Computed values

We ran rev-vdW-DF2 on the splitting of surface-bound SiH2I2 into adsorbed SiH2I and one iodine adatom on the silicon-terminated (112) face of tetragonal WSi2 precovered with 8.0 chlorine atoms per square nanometer (A = 1.24 nm²) (remark: this method missed its lab check on clean surfaces' barriers; the surface itself rearranges; the layer rearranges into a higher form than its reference, and a lower one may exist; the layer has a lower arrangement that the search missed; counts from the reactant's rearranged layer; the top may be too high, as its layer is in a higher form than the reactant's; may include a further rebuilding of the surface; no saddle, and the path may rise further) and found that its energy of the highest point on the proposed reaction path with respect to the isolated adsorbed products is 2.80 eV.

When the reaction N2O* → N2* + O* on Mo(110) precovered with 1.7 PhEt per nm² (1.75 nm² cell, PhEt: ethylbenzene) is calculated with rev-vdW-DF2 (remark: this method missed its lab check on clean surfaces' barriers; the layer rearranges into a higher form than its reference, and a lower one may exist; the search may have missed a lower arrangement of the layer; no saddle was found on the path), the energy of the highest point on the proposed reaction path with respect to the isolated adsorbed products is 3.32 eV and the top of the proposed energy profile, with the gas-phase reactant as the zero of energy is -2.89 eV.

When the splitting of surface-bound SiHCl3 into adsorbed SiHCl2 and one chlorine adatom on the silicon-terminated (112) face of tetragonal MoSi2 precovered with 19.4 molybdenum atoms per square nanometer (A = 1.24 nm²) is calculated with optB88-vdW//rev-vdW-DF2 (remark: the same calculation in rev-vdW-DF2 missed its lab check on clean surfaces' barriers; the surface itself rearranges; the layer rearranges into a lower form than its reference; a pose with a barely broken bond is lower; an adsorbed state may be short-lived; no saddle was found on the path; further bonds break past the saddle), the energy of the highest point on the proposed reaction path with respect to the isolated adsorbed products is 3.53 eV.